Task: estimate the r²SCAN+SOC result for holes in Ag5(AsO4)F2 in Amm2 (remark: The undoped crystal's own electrons and holes change the coefficient by 10 μV/K or more up to 10²⁰ per cm³ at 300 K, up to 10²⁰ at 600 K and up to 10²¹ at 900 K, and the second set's often at heavier doping and lower temperature too. Those values, of which some even have their sign reversed, hang on the gap, and on giving electrons and holes the same relaxation time. r2SCAN usually makes a gap too narrow. HSE06 gives these bands a gap of 1.15 eV).
Answer: Seebeck coefficient at 300 K and a carrier concentration of 1e+18 cm⁻³ -74 μV K⁻¹, Seebeck coefficient at 300 K and a carrier concentration of 1e+19 cm⁻³ 0 μV K⁻¹, Seebeck coefficient at 300 K and a carrier concentration of 1e+20 cm⁻³ 246 μV K⁻¹ and Seebeck coefficient at 300 K and a carrier concentration of 1e+21 cm⁻³ 95 μV K⁻¹

Task: estimate the r²SCAN+U result for V2MnO5 in Cmcm (calculated at 300 K).
Answer: 50% thermal conductivity accumulation frequency 75 cm⁻¹ and 90% thermal conductivity accumulation frequency 228 cm⁻¹

Q: What does DFT-r2SCAN give for BeZnSi2As4 in I-4?
A: The largest phonon frequency in the Brillouin zone is 515 cm⁻¹, the highest long-wavelength LO phonon frequency ωLO is 515 cm⁻¹, the mean vibrational frequency is 257 cm⁻¹, the Debye temperature from the first moment of the phonon density of states is 493 K, the max. phononic bandgap width is 104 cm⁻¹ and the zero-point vibrational energy is 47.8 meV/atom.

Task: estimate the DFT-r2SCAN result for CuAgPO4 in P2_1/c (calculated at 300 K).
Answer: a-axis phonon thermal conductivity κph 1.0 W/mK, lattice thermal conductivity along the b axis 1.4 W/mK and c-axis lattice thermal conductivity 1.2 W/mK